r²SCAN gives a cubic PbPdSe(100) slab [P2_13] a work function Φ of 4.54 eV.
r²SCAN gives a W5Si3-type V5Si3(112) slab a work function Φ of 3.97 eV.
GGA-PBEsol predicts that a tetragonal YFe2B2(116) slab [I4/mmm] has a work function Φ of 3.70 eV.
r²SCAN predicts that an orthorhombic VCo3Pd2(110) slab [Pmmm] has a work function Φ of 4.69 eV.
r²SCAN gives the (01-18) surface of La5Rh3Se2 [R-3m] a work function Φ of 2.89 eV.
r²SCAN gives a cubic MnRu3(211) slab [Pm-3m] a work function Φ of 4.40 eV.
r²SCAN gives a rhombohedral Sc2GeTe(10-17) slab [R-3m] a work function Φ of 4.47 eV.
r²SCAN predicts that a tetragonal MnGa(114) slab [I4_1/amd] has a work function Φ of 4.31 eV.
r²SCAN gives a tetragonal LiFeCo2(113) slab [P4/mmm] a work function Φ of 2.97 eV.
r²SCAN+rVV10 gives a rhombohedral Sr2N(01-18) slab [R-3m] a work function Φ of 2.66 eV.
r²SCAN+rVV10 gives a monoclinic HgPd3Te4(10-1) slab [C2/m] a work function Φ of 5.02 eV.
r²SCAN gives the (10-10) surface of WB4 [P63/mmc] a work function Φ of 5.37 eV.